Simulation summary

formula; symmetry; case; functional; remark; result
NaBaSrO6I; F-43m; -; DFT-LDA; -; "mean electronic dielectric constant ε∞ 3.598; long-wavelength index of refraction (isotropic average) 1.897; birefringence (ne − no) 0.000"
Au12In3Bi; Amm2; neutral Au vacancy (site 3 of 7), 32-atom cell; DFT (PBEsol); -; electronic DOS in a window of about ±0.4 eV centered on the Fermi energy 0.287 states/eV per atom
Cs3Ag3P2; #166; neutral Cs vacancy (V_Cs) (14-fold site), 32-atom host supercell, chemical potentials taken from the elemental phases; DFT (PBEsol); -; formation energy E_f 1.83 eV
ZrZnInAl; #47; Ag substitutional on In (Ag_In), substitution level 1/8; HSE06 hybrid DFT; -; ΔE_sub -0.01 eV
LaFeSn3; I4mm; (100) surface, 4.7 Å film; r2SCAN meta-GGA; doubtful: it includes the strain energy of another functional's geometry; surface formation energy 0.52 J/m^2
Ni8Sb; I4/mmm; -; DFT (PBEsol); -; "transverse elastic wave velocity in the polycrystal 2.883 km s⁻¹; θD from the mean sound velocity 429.6 K"
Cr4Fe; #87; -; TM; -; net spin moment 0.39 μB/atom
Co5PdCu2O2; #139; -; r2SCAN meta-GGA; -; "electronic DOS in a window of about ±0.4 eV centered on the Fermi energy 0.612 states/eV per atom; spin polarisation in the vicinity of the Fermi level -54.26 %; highest spin magnetic moment among all atomic sites 1.757 μ_B"